{"formula": "Y6In5Al", "sg": "Cmmm", "xc": "DFT (r2SCAN)", "L* (CIELAB colour)": 82, "color coordinate a*": 1, "b* value": -2, "CIELAB chroma": 2}
{"formula": "HfAu6Zn6", "sg": "P6/mmm", "xc": "DFT (r2SCAN)", "L* (CIELAB colour)": 82, "color coordinate a*": 2, "b* value": -1, "CIELAB chroma": 2}
{"formula": "TaMoC", "sg": "P4/nmm", "xc": "DFT (r2SCAN)", "L* (CIELAB colour)": 80, "color coordinate a*": -2, "b* value": 6, "CIELAB chroma": 7}
{"formula": "MgRh2Zn2", "sg": "P4/mbm", "xc": "DFT (r2SCAN)", "L* (CIELAB colour)": 80, "color coordinate a*": -1, "b* value": 5, "CIELAB chroma": 5}
{"formula": "Fe2MnGe", "sg": "F-43m", "xc": "DFT (r2SCAN)", "L* (CIELAB colour)": 75, "color coordinate a*": 3, "b* value": 5, "CIELAB chroma": 6}
{"formula": "ordered AgGa0.5Al1.5", "sg": "P63/mmc", "xc": "DFT (r2SCAN)", "L* (CIELAB colour)": 93, "color coordinate a*": -1, "b* value": 2, "CIELAB chroma": 2}
{"formula": "Ba2Ca3InAl5", "sg": "P-6m2", "xc": "DFT (r2SCAN)", "L* (CIELAB colour)": 77, "color coordinate a*": -3, "b* value": 2, "CIELAB chroma": 4}
{"formula": "Nb2Fe3Ge", "sg": "P63/mmc", "xc": "DFT (r2SCAN)", "L* (CIELAB colour)": 80, "color coordinate a*": -3, "b* value": 2, "CIELAB chroma": 4}
{"formula": "CaAg9Sn2", "sg": "R-3m", "xc": "DFT (r2SCAN)", "L* (CIELAB colour)": 89, "color coordinate a*": -1, "b* value": 12, "CIELAB chroma": 12}
{"formula": "V5Cr4Co", "sg": "P4/mmm", "xc": "DFT (r2SCAN)", "L* (CIELAB colour)": 80, "color coordinate a*": 0.00, "b* value": -2, "CIELAB chroma": 2}
{"formula": "Hf4AuAl3", "sg": "Pmm2", "xc": "DFT (r2SCAN)", "L* (CIELAB colour)": 74, "color coordinate a*": 2, "b* value": 1, "CIELAB chroma": 3}
{"formula": "Y4CSe3", "sg": "Cmmm", "xc": "DFT (r2SCAN)", "L* (CIELAB colour)": 56, "color coordinate a*": -4, "b* value": 2, "CIELAB chroma": 4}